First-principles data

We ran r2SCAN+rVV10 on Y$_{8}$PtP$_{3}$Te$_{4}$ in R$\bar{3}$m and found that its states at Fermi level with spin-orbit coupling is 0.51 per eV per atom.

We ran DFT-r2SCAN on Mg$_{2}$NiRhSb$_{2}$ in Ibam and found that its states at the Fermi level is 0.55 per eV per atom.

We ran r2SCAN+U on Fr$_{2}$AgCoF$_{6}$ in Immm and found that its nearest neighbours (Co–F) is 1.92 Å, its nearest neighbours (Ag–F) is 2.39 Å and its nearest neighbours (Fr–F) is 3.14 Å.

We ran r2SCAN+rVV10 on Sb-121 Mossbauer data on Ba$_{2}$BiSbS$_{5}$ in Cmc2$_{1}$ and found that its isomer shift against InSb (Sb) is -7.22 mm/s, its quadrupole coupling (Sb) is 2.99 mm/s, its field gradient Vzz (Sb) is -6.83 ×10²¹ V/m² and its field gradient's asymmetry (Sb) is 0.89.

When RaAlH5 in Pna21 is calculated with DFT-r2SCAN, the mean Bader charge (Ra) is 1.55 e, the mean Bader charge (Al) is 2.34 e and the mean Bader charge (H) is -0.78 e.

We ran DFT-r2SCAN on Nb$_{2}$Co$_{3}$Zn in P6$_{3}$/mmc and found that its site moments (Nb) is 0.45 μB and its site moments (Co) is 1.89 μB.

We ran r2SCAN+rVV10 on La$_{2}$SnSe in I4$_{1}$/amd and found that its shear modulus is 33.4 GPa, its Young's modulus is 84.2 GPa, its Poisson ratio is 0.26, its density is 6.18 g/cm³, its hydrostatic bulk modulus is 58.9 GPa and its universal anisotropy index is 1.6.

We ran DFT-r2SCAN on La$_{2}$MnPd$_{4}$As$_{3}$ in P$\bar{4}$m2 and found that its field gradient Vzz (La) is -4.26 ×10²¹ V/m², its field gradient's asymmetry (La) is 0.85, its quadrupole coupling size (La) is 21.2 MHz, its highest NQR line (La) is 4.20 MHz, its field gradient Vzz (Mn) is 1.38 ×10²¹ V/m² and its field gradient's asymmetry (Mn) is 0.00.